First-principles data

Formula  Case  Functional  Remark  Nearest-neighbour Ti–Se distance, charge state +1 [Å]  Displacement of Ti from the lattice site in charge state +1 [Å]  Nearest-neighbour Ti–Se distance, charge state 0 [Å]  Displacement of Ti from the lattice site in charge state 0 [Å]  Nearest-neighbour Ti–Se distance, charge state -2 [Å]  Displacement of Ti from the lattice site in charge state -2 [Å]
orthorhombic antimony selenide  Ti on the Sb site, on the 4c site with 5 Se neighbours at a mean 2.84 Å  DD-RSH-CAM  this charge state isn't settled  2.31  0.60  2.41  0.51  2.54  0.22